Calculated properties

formula & theory & remark & result \\
\hline
melt-quenched amorphous As$_{50}$Se$_{30}$Sn$_{15}$Sb$_{5}$ & r²SCAN with HSE06's shift & a learned potential made the glass; this method failed a lab check: Tauc gap, between like materials & calculated optical band gap (Tauc) 0.603 eV \\
melt-quenched amorphous Si$_{0.93}$Al$_{0.07}$O$_{1.09}$N$_{0.59}$ & r2SCAN meta-GGA & a learned potential made the glass & ε$_{s}$ 5.51 \\
melt-quenched amorphous SiO$_{2}$-Al$_{2}$O$_{3}$ (molar ratio 87.6:12.4) & r²SCAN+rVV10 & a learned potential made the glass & mass density (ρ) 2.358 g/cc; Young's modulus E 78.6 GPa; mean cationic coordination number ⟨CN⟩ 4.01; average bond distance 1.648 Å; formation energy E$_{f}$ -3.00 eV/atom \\
melt-quenched amorphous Hf$_{0.54}$Si$_{0.39}$Al$_{0.07}$O$_{0.79}$N$_{0.79}$ & r²SCAN+rVV10 & a learned potential made the glass & mass density (ρ) 7.079 g/cc; Young's modulus E 151 GPa; mean cationic coordination number ⟨CN⟩ 5.06; average bond distance 1.986 Å; formation energy E$_{f}$ -2.36 eV/atom \\
melt-quenched amorphous Se$_{56}$Ge$_{29}$Si$_{15}$ & r²SCAN+D3 & a learned potential made the glass & energy of formation -0.234 eV/atom \\
melt-quenched amorphous ZnO–GeO$_{2}$–HfO$_{2}$ (60 mol% ZnO, 23 mol% GeO$_{2}$, 17 mol% HfO$_{2}$) & r2SCAN meta-GGA & a learned potential made the glass & ε$_{s}$ 13.2 \\
amorphous La44Ti26Ca24W6 & r2SCAN meta-GGA & a learned potential made the glass & mass density (ρ) 4.867 g/cc; average CN 11.9; average bond distance 3.530 Å; formation energy E$_{f}$ 0.239 eV/atom \\
melt-quenched amorphous SiO$_{2}$–K$_{2}$O (83 mol% SiO$_{2}$, 17 mol% K$_{2}$O) & r²SCAN with HSE06's shift & a learned potential made the glass & calculated optical band gap (Tauc) 6.13 eV; refractive index n at λ = 633 nm 1.468 \\
amorphous Sb25As5Se70 & r2SCAN meta-GGA & a learned potential made the glass & ε$_{s}$ 20.5 \\
melt-quenched amorphous B$_{2}$O$_{3}$-Y$_{2}$O$_{3}$ (molar ratio 68:32) & r²SCAN+rVV10 & a learned potential made the glass & mass density (ρ) 3.434 g/cc; Young's modulus E 82.3 GPa; mean cationic coordination number ⟨CN⟩ 4.45; average bond distance 1.880 Å; formation energy E$_{f}$ -3.02 eV/atom \\
melt-quenched amorphous Se$_{45}$Te$_{29}$Ge$_{26}$ & r²SCAN+rVV10 & a learned potential made the glass & mass density (ρ) 4.685 g/cc; Young's modulus E 16.1 GPa; average CN 2.55; average bond distance 2.488 Å; formation energy E$_{f}$ -0.0953 eV/atom \\
melt-quenched amorphous As$_{40}$S$_{60}$ & HSE06 hybrid DFT & a learned potential made the glass & calculated band gap (tail states excluded) 2.65 eV \\
amorphous Zr70Al20Cu10 & r2SCAN meta-GGA & a learned potential made the glass & mass density (ρ) 6.060 g/cc; average CN 12.1; average bond distance 3.082 Å; formation energy E$_{f}$ -0.120 eV/atom \\
amorphous Ta80Ge20 oxide & r²SCAN with HSE06's shift & a learned potential made the glass & calculated optical band gap (Tauc) 4.72 eV; refractive index n at λ = 633 nm 2.037 \\
a-Ti$_{50}$Cu$_{26}$Hf$_{24}$ & r2SCAN meta-GGA & a learned potential made the glass & mass density (ρ) 8.151 g/cc; average CN 12.2; average bond distance 2.880 Å; formation energy E$_{f}$ 0.0560 eV/atom \\
melt-quenched amorphous B$_{22}$C$_{40}$N$_{25}$Si$_{13}$ (mass density 3.021 g cm⁻³) & r²SCAN with HSE06's shift & a learned potential made the glass; this method failed a lab check: refractive index & refractive index n at λ = 633 nm 2.936 \\